According to PET-OMat-S (machine-learned potential), Mg3PbS4 (Pm-3m) has a ΔH$_{f}$ of -1.1 eV atom⁻¹. According to optB88-vdW, CuGaCl4 (P2/m) (remark: doubtful: it includes the strain energy of another functional's geometry) has a ΔH$_{f}$ of -1.0 eV atom⁻¹. According to PET-OMat-S (machine-learned potential), CrN$_{3}$Ti$_{2}$ (P$\bar{3}$m1, trigonal) has a ΔH$_{f}$ of -1.3 eV atom⁻¹. At the GGA-PBE level, In₄GaAlP₆ (Cm, No. 8) (remark: doubtful: it includes the strain energy of another functional's geometry) shows a ΔH$_{f}$ of -0.3 eV atom⁻¹. According to PW91, lanthanum indate (LaInO$_{3}$) (P3m1, trigonal) (remark: doubtful: it includes the strain energy of another functional's geometry) has a ΔH$_{f}$ of -2.3 eV atom⁻¹. At the LDA level, a sheet of CuCl shows a ΔH$_{f}$ of -0.5 eV atom⁻¹. At the LDA level, K2HgSnCl6 (P4/mmm) (remark: doubtful: it includes the strain energy of another functional's geometry) shows a ΔH$_{f}$ of -1.4 eV atom⁻¹. At the MACE-MPA-0 (machine-learned potential) level, Bi2YAlO6 (P4/mmm) shows a ΔH$_{f}$ of -2.0 eV atom⁻¹. According to GGA-PBEsol, Al$_{4}$Te (P4$_{2}$/nmc, tetragonal) has a ΔH$_{f}$ of 0.2 eV atom⁻¹. According to GGA-PBE, AlLu$_{2}$O$_{6}$Sc (R3, rhombohedral) has a ΔH$_{f}$ of -3.4 eV atom⁻¹. At the LDA level, ZrSiC2 (P63mc) (remark: doubtful: it includes the strain energy of another functional's geometry) shows a ΔH$_{f}$ of 0.0 eV atom⁻¹. At the PET-OMat-S (machine-learned potential) level, BiBrCd$_{2}$ (P$\bar{6}$m2, hexagonal) shows a ΔH$_{f}$ of -0.2 eV atom⁻¹. According to r²SCAN, ceria (CeO$_{2}$) (I4$_{1}$/amd, tetragonal) has a ΔH$_{f}$ of -3.5 eV atom⁻¹. Experiment gives CeO2 (fluorite, Fm-3m) a formation enthalpy of -260.2 kcal/mol (298 K). At the r²SCAN level, InAl5P6 (P3m1) (remark: doubtful: it includes the strain energy of another functional's geometry) shows a ΔH$_{f}$ of -0.7 eV atom⁻¹. According to LDA, CoPdSi4 (R-3m) (remark: doubtful: it includes the strain energy of another functional's geometry) has a ΔH$_{f}$ of -0.5 eV atom⁻¹. According to GGA-PBE, AuF$_{3}$Li$_{2}$ (I4/mmm, tetragonal) has a ΔH$_{f}$ of -1.9 eV atom⁻¹. At the rev-vdW-DF2 level, C$_{2}$Ge$_{2}$Si$_{3}$Sn (Pmm2, orthorhombic) (remark: doubtful: it includes the strain energy of another functional's geometry) shows a ΔH$_{f}$ of 0.3 eV atom⁻¹. At the SevenNet-0 (machine-learned potential) level, AlGa$_{3}$O$_{8}$Zn$_{2}$ (R$\bar{3}$m, rhombohedral) shows a ΔH$_{f}$ of -2.0 eV atom⁻¹. According to r²SCAN, Ni3In2PBr (R3m) (remark: doubtful: it includes the strain energy of another functional's geometry) has a ΔH$_{f}$ of -0.3 eV atom⁻¹. At the PBE+U level, FeO$_{7}$Sn$_{2}$Sr$_{2}$ (P$\bar{4}$2$_{1}$m, tetragonal) shows a ΔH$_{f}$ of -2.3 eV atom⁻¹. According to PBE+U, EuO$_{4}$Tm$_{2}$ (Pnma, orthorhombic) has a ΔH$_{f}$ of -3.8 eV atom⁻¹. At the GGA-PBEsol level, F$_{8}$Mg$_{3}$Zn (C2/m, monoclinic) shows a ΔH$_{f}$ of -3.2 eV atom⁻¹. According to r²SCAN, Hg$_{2}$STe (P3m1, trigonal) (remark: doubtful) has a ΔH$_{f}$ of -0.2 eV atom⁻¹. According to r²SCAN, Ga$_{3}$In$_{2}$P$_{5}$ (R3m, rhombohedral) has a ΔH$_{f}$ of -0.4 eV atom⁻¹. At the GGA-PBEsol level, I$_{8}$InMg$_{2}$Tl (Cmmm, orthorhombic) shows a ΔH$_{f}$ of -0.9 eV atom⁻¹. According to GGA-PBEsol, Mg4SSeTe2 (Cm) has a ΔH$_{f}$ of -1.0 eV atom⁻¹. At the GGA-PBE level, Fe$_{3}$In$_{6}$La (Pmmn, orthorhombic) shows a ΔH$_{f}$ of -0.1 eV atom⁻¹. According to PBE+D3(BJ), InO$_{2}$Se$_{2}$V (P$\bar{6}$m2, hexagonal) has a ΔH$_{f}$ of -0.9 eV atom⁻¹. At the PBE+D3(BJ) level, S$_{7}$SeSn$_{4}$ (Pm, monoclinic) shows a ΔH$_{f}$ of -0.5 eV atom⁻¹. At the MS2 level, C$_{2}$SnW (P3m1, trigonal) (remark: doubtful: it includes the strain energy of another functional's geometry) shows a ΔH$_{f}$ of 0.9 eV atom⁻¹. According to SevenNet-l3i5 (machine-learned potential), MnNi$_{3}$ (P4/mmm, tetragonal) (remark: doubtful: it relaxed to a cell whose proportions differ from the given one's by over 8%) has a ΔH$_{f}$ of 0.0 eV atom⁻¹. At the PET-OMat-S (machine-learned potential) level, a 2D sheet of Sb$_{2}$SnTe$_{4}$ shows a ΔH$_{f}$ of -0.2 eV atom⁻¹.